Simulation summary

With DFT-PBEsol, we obtain for CaCu3O4 in Cmmm (-0.5% uniaxial strain along [010]) (remark: doubtful) an atomic volume of 12 A^3/atom.
With SevenNet-0 (machine-learned potential), we obtain for CoFe6Si in P4/mmm, tetragonal an atomic volume of 11 A^3/atom.